Calculated properties

[GGA-PBEsol] Sc4PdZnGa2 [R-3m]: volume = 18.0 Å^3/atom
[OFR2] Hf2Pt9Bi [P4/mmm, #123], neutral Pt vacancy (V_{Pt}) (site 2 of 4), periodic cell with 24 atoms: N(E) within ~0.4 eV of E_F = 0.444 states/eV per atom